Computed values

When monoclinic NaNbO2F2(10-1) (space group No. 14) (terminated by half a plane of F, with half a plane of F and O beneath) is calculated with r²SCAN, the energy of filled surface states above the top of the valence band is 0.30 eV and the half the trace of the surface stress tensor (tensile positive) is -0.5 N/m.

When X2-LSO(20-1) (space group No. 15) (O-terminated, with O beneath) is calculated with r²SCAN, the energy of filled surface states above the top of the valence band is 0.11 eV, the depth of empty surface states below the conduction band minimum is 0.37 eV and the half the trace of the surface stress tensor (tensile positive) is 2.2 N/m.

When monoclinic GaP2O6F(10-1) (space group No. 15) (PO-terminated, with GaO4F beneath) is calculated with r²SCAN, the energy of filled surface states above the top of the valence band is 2.22 eV and the half the trace of the surface stress tensor (tensile positive) is -1.2 N/m.

When the (101) surface of orthorhombic potassium sodium gallium phosphide (K2NaGaP2) (space group No. 72) (P-terminated, with K2NaGa beneath) is calculated with r2SCAN+rVV10, the energy of filled surface states above the top of the valence band is 0.16 eV, the depth of empty surface states below the conduction band minimum is 0.16 eV and the half the trace of the surface stress tensor (tensile positive) is 0.2 N/m.

We ran r²SCAN on γ-lithium phosphate(310) (terminated by 2 Li (out of Li6P2O4), with O, O, Li4P2O4 (out of Li6P2O4) and O beneath) and found that its energy of filled surface states above the top of the valence band is 0.23 eV and its half the trace of the surface stress tensor (tensile positive) is 0.2 N/m.

We ran r²SCAN on the (110) surface of Rb3TiF7 (space group P4/mbm) (ending in half a plane of Rb2F2 over Rb) and found that its energy of filled surface states above the top of the valence band is 0.18 eV, its depth of empty surface states below the conduction band minimum is 0.17 eV and its half the trace of the surface stress tensor (tensile positive) is 0.0 N/m.

When tetragonal aluminum nitride(100) (space group No. 136) (AlN-terminated, with AlN beneath) is calculated with r²SCAN, the energy of filled surface states above the top of the valence band is 0.34 eV, the depth of empty surface states below the conduction band minimum is 0.36 eV and the half the trace of the surface stress tensor (tensile positive) is -2.6 N/m.

We ran r²SCAN on orthorhombic SrFe2OS2(011) (space group No. 59) (FeS2-terminated, with Sr beneath) and found that its energy of filled surface states above the top of the valence band is 0.16 eV and its half the trace of the surface stress tensor (tensile positive) is 0.5 N/m.

When the (10-10) surface of Al(IO3)3 (space group P63) (ending in O over O, I and O) is calculated with r²SCAN, the energy of filled surface states above the top of the valence band is 0.76 eV and the half the trace of the surface stress tensor (tensile positive) is 0.1 N/m.

We ran r²SCAN on the (101) surface of SrRuO4 (space group I41/a) (ending in O over O, Ru and O) and found that its energy of filled surface states above the top of the valence band is 0.52 eV and its half the trace of the surface stress tensor (tensile positive) is 0.9 N/m.

We ran r2SCAN+rVV10 on the (101) surface of tetragonal mercury beryllium telluride (HgBeTe2) (space group No. 122) (terminated by half a plane of Te, with Hg beneath) and found that its energy of filled surface states above the top of the valence band is 0.32 eV and its half the trace of the surface stress tensor (tensile positive) is 0.0 N/m.

We ran r2SCAN+rVV10 on the (010) surface of monoclinic strontium calcium telluride (Sr5CaTe6) (space group No. 12) (Sr2Te2-terminated, with SrCaTe2 beneath) and found that its energy of filled surface states above the top of the valence band is 0.39 eV and its half the trace of the surface stress tensor (tensile positive) is 0.5 N/m.

We ran r2SCAN+rVV10 on the (1-10) surface of C12H10Eu2O16 (space group P-1) (ending in H over half a plane of O and H) and found that its energy of filled surface states above the top of the valence band is 0.14 eV and its half the trace of the surface stress tensor (tensile positive) is 0.5 N/m.

We ran r²SCAN on monoclinic indium germanate(110) (terminated by 2 O, with In beneath) and found that its energy of filled surface states above the top of the valence band is 0.27 eV and its half the trace of the surface stress tensor (tensile positive) is 3.2 N/m.

When the (010) surface of forsterite (magnesium orthosilicate) (terminated by half a plane of Mg, with O beneath) is calculated with r²SCAN, the energy of filled surface states above the top of the valence band is 0.50 eV, the depth of empty surface states below the conduction band minimum is 1.21 eV and the half the trace of the surface stress tensor (tensile positive) is 1.0 N/m.

When the (10-10) surface of SrB12H12 (space group P31c) (ending in H over half a plane of H, BH and BH) is calculated with r²SCAN, the energy of filled surface states above the top of the valence band is 0.45 eV, the depth of empty surface states below the conduction band minimum is 0.43 eV and the half the trace of the surface stress tensor (tensile positive) is 0.0 N/m.